First-principles data

LiMgH<sub>3</sub> (lithium magnesium hydride) in R3c, #161 by r²SCAN → magnetization M 0.00 μB per atom
LaAlF6 in C2/m by r²SCAN+rVV10 → cell volume per atom 11.7 Å3/atom
LuPd<sub>2</sub>Ge<sub>2</sub> (lutetium palladium germanide) in I4/mmm, #139, (1 0 3) surface plane by r²SCAN+rVV10 → electron work function 4.38 eV
LiYO<sub>2</sub> (lithium yttrium oxide) in Pnma, #62 by an optimally tuned hybrid (PBE-based, with a spin-orbit correction) → computed direct–fundamental bandgap difference (optimally tuned hybrid functional) 0.02 eV